Simulation summary

Within GGA-PBEsol, ordered In0.5Al0.5S in I212121 is found to have a computed band gap of 0.00 eV.
BaGa2Te4 in Cccm was studied in HSE, where its formation energy per atom equals -0.95 eV atom⁻¹.
Within SevenNet-0 (machine-learned potential), Nb2Cu in Fmmm is found to have a lowest optical-branch frequency at the BZ center (negative for an imaginary mode) of 72.29 cm-1.
Within r²SCAN, LaYRhPd in Amm2 is found to have a computed band gap of 0.00 eV.
Within PET-OMat-S (machine-learned potential), Sc3Zr in P-6m2 is found to have a formation energy per atom of 0.00 eV atom⁻¹.
Within PET-OMAD-S (machine-learned potential), Sn3Si5GeC3 in Cm is found to have a lowest optical-branch frequency at the BZ center (negative for an imaginary mode) of 100.6 cm-1.
Within mBEEF, CuInSiO4 in Imma is found to have a formation energy per atom of -1.86 eV atom⁻¹.
SiGe in P21 (-3% uniaxial strain along [100]) was studied in r²SCAN, where its a-axis lattice constant equals 5.632 Å, its lattice constant b equals 6.996 Å, its c-axis length equals 5.832 Å, its density equals 4.367 g/cc, its mean NN distance equals 2.386 Å and its shortest Ge–X distance (X in the first shell) equals 2.375 Å.